Computed values

At the r2SCAN+rVV10 level, the reaction H2S → SH* + H* (dissociative adsorption) on adsorbate-free α-quartz SiO₂(0001) slab capped by siloxane linkages (calculated in a cell of 1.44 square nanometers) (remark: the saddle covers only part of the step; the saddle may be that of another motion; charges from the smooth valence density) shows an atoms-in-molecules (Bader) charge on the reacting silicon in the activated complex of 3.15 e, an atoms-in-molecules (Bader) charge on the reacting oxygen in the activated complex of -1.53 e, an atoms-in-molecules (Bader) charge on the reacting sulfur in the activated complex of -0.65 e and an atoms-in-molecules (Bader) charge on the reacting hydrogen in the activated complex of 0.69 e. According to r2SCAN+rVV10, the reaction aniline → NHPh* + H* (by N-H scission, opening one of the surface's Si-N bonds) on β-Si3N4(0001) with 6.0 Cl and 6.0 NH per nm² (1.50 nm² cell) has a qB(reacting Si, TS) from Bader charge analysis of 3.17 e and a qB(reacting H, TS) from Bader charge analysis of 0.50 e.